First-principles data

## NaAl26B54 (space group P6/mmm)
r2SCAN meta-GGA results
formation energy: -0.05 eV/atom

## Hf3Os2Au2 (space group P4/mmm)
r2SCAN meta-GGA results
formation energy: -0.66 eV/atom

## Ti3Ni2Si (space group Fd-3m)
GGA-PBEsol results
formation energy: -0.62 eV/atom

## Sc2TiO5 (space group P21/m)
HSE06 hybrid DFT results
formation energy: -3.57 eV/atom

## AgNpO4 (space group P21/c)
r2SCAN meta-GGA results
formation energy: -2.00 eV/atom

## Nb4AlC2 (space group P63/mmc)
r2SCAN meta-GGA results
formation energy: -0.60 eV/atom

## BaY2Sc2Ru2Sn (space group Cmcm)
r²SCAN+rVV10 results
formation energy: -0.55 eV/atom

## Sc5Ni8B6C7 (space group I4/mmm)
r2SCAN meta-GGA results
formation energy: -0.49 eV/atom